| Crystal | Symmetry | Method | Result |
|---|---|---|---|
| Mn3NiPd4 | Fmmm, No. 69 | r2SCAN | d ln μ/d ln V of the magnetic moment μ 0.46; bulk modulus −V(∂P/∂V) 148 GPa |
| dicesium lithium hexacyanochromate(III) (Cs2LiCr(CN)6) | P21/c, No. 14 | r2SCAN | Li quadrupolar coupling constant CQ (absolute value) 0.017 MHz; Li NQR frequency ν_NQR (highest line) 0.009 MHz; chromium electric field gradient (Vzz) -0.057 ×10²¹ V/m²; (Vxx − Vyy)/Vzz at the Cr site 0.82; Cr quadrupolar coupling constant CQ (absolute value) 0.208 MHz; Cr NQR frequency ν_NQR (highest line) 0.115 MHz |
| Sr2NiZn2 | C2/m, No. 12 | r2SCAN | worst-axis ρ0λ 29.9 ×10⁻¹⁶ Ω m² |
| Ba2FeRuO6 | Fm-3m, No. 225 | HSE06 | calculated energy gap 2.31 eV |
| CsMgScBr6 | P312, No. 149 | HSE06 | calculated minimum direct band gap 4.73 eV; calculated band-gap energy (incl. SOC) 4.54 eV; calculated min. direct gap (incl. SOC) 4.54 eV |
| BaIrGa2 | P63/mmc, No. 194 | r2SCAN | formation energy -0.58 eV atom⁻¹ |
| LaPdSb | F-43m, No. 216 | HSE06 | calculated energy gap 0.60 eV |
| nickel(II) titanate (NiTiO3) | P1, No. 1 | r2SCAN+U | ratio of bulk modulus to shear modulus 2.22; longitudinal sound velocity vL 7.95 km s⁻¹; shear wave velocity 4.21 km s⁻¹; average sound velocity 4.71 km s⁻¹; Debye temperature (ΘD) 648 K; lower limit of lattice thermal conductivity 1.9 W/mK |
| Ti4O5 | I4/m | r2SCAN+U | mean atoms-in-molecules (AIM) basin volume for Ti 8.6 Å³; mean atoms-in-molecules (AIM) basin volume for O 12.1 Å³ |
| YSc2ZrSb2 | I4mm, No. 107 | r2SCAN | total magnetic moment per atom 0.25 μB per atom |
| CsCaCuBr4 | P21/m | r2SCAN+rVV10 | effective mass of electrons at an angle of 11° to the normal of the ab plane 0.33 m₀; effective electron mass in the b direction 0.36 m₀; electron m* at 11° relative to the a axis 0.40 m₀ |
| LaPtAuCd2 | I4mm | r2SCAN | energy width ΔE of the hyperbolic window 0.00 eV; average interband ε₂ between 800 and 2500 nm 39 |
| Ba2RhIr3Sb4 | P-4m2, No. 115 | r2SCAN | density of states at the Fermi level 0.48 per eV per atom |
| La3NiGa5 | P-62m, No. 189 | r2SCAN | worst-axis ρ0λ 30.5 ×10⁻¹⁶ Ω m² |
| Sr2Zn4SnGe3 | P-4m2, No. 115 | r2SCAN | Im ε_inter at ħω = 0.5 eV 42; Im ε_inter at ħω = 0.75 eV 22; Im ε_inter at ħω = 1 eV 12; Im ε_inter at ħω = 1.25 eV 8.4; Im ε_inter at ħω = 1.5 eV 7.8; Im ε_inter at ħω = 2 eV 20 |
| K2MnU2Se6 | C2/m, No. 12 | r2SCAN+rVV10 | saturation magnetisation μ_0M_s 0.32 T; spin polarization at the Fermi level 100 % |
| Sc6PdGa2 | Immm, No. 71 | r2SCAN | formation energy -0.53 eV atom⁻¹ |
| C15H16O2 | P21, No. 4 | r2SCAN+rVV10 | conduction-band effective mass 4.10 m₀ |
| Y3Pd3Zn8 | Immm, No. 71 | r2SCAN | Im ε_inter at ħω = 0.5 eV 102; Im ε_inter at ħω = 0.75 eV 72; Im ε_inter at ħω = 1 eV 42; Im ε_inter at ħω = 1.25 eV 34; Im ε_inter at ħω = 1.5 eV 26; Im ε_inter at ħω = 2 eV 15 |
| sodium hexachloropalladate (Na2PdCl6) | R-3, No. 148 | r2SCAN+SOC | spin splitting of the valence band 0.00 meV; linear-in-k valence-band spin-splitting parameter 0.00 eV Å; conduction-band spin splitting 0.00 meV; spin-splitting parameter α of the conduction band 0.00 eV Å |
| CoRu5Ir6 | Immm, No. 71 | r2SCAN | Co 3d orbital occupancy per atom 7.6; normalized first moment of the occupied Co 3d projected density of states about EF -2.61 eV; Ru 4d orbital occupancy per atom 7.2; normalized first moment of the occupied Ru 4d projected density of states about EF -3.28 eV; Ir 5d orbital occupancy per atom 7.8; normalized first moment of the occupied Ir 5d projected density of states about EF -3.80 eV |
| C16H17NSi | P21/m, No. 11 | r2SCAN+rVV10 | average N Bader charge -1.32 e; average H Bader charge 0.03 e; average Si Bader charge 2.92 e; average C Bader charge -0.13 e |
| LiMoF4 | P21/c, No. 14 | r2SCAN+U shifted to the HSE06 gap | threshold energy for direct absorption of 1 per micrometer 4.50 eV; calculated absorption threshold measured from the band-gap energy 0.51 eV; threshold energy for direct absorption of 10 per micrometer 5.21 eV; linear absorption coefficient (direct transitions, 589 nm) 0.00 per μm; ideal solar conversion efficiency of a 0.5 micron thick PV cell without phonon-assisted absorption 0.0 % |
| Sr2Pd4Sn3 | Cmce, No. 64 | r2SCAN | reflectance at a wavelength of 450 nm 43 %; reflectance at a wavelength of 550 nm 55 %; reflectance at a wavelength of 633 nm 63 %; reflectance at a wavelength of 650 nm 64 % |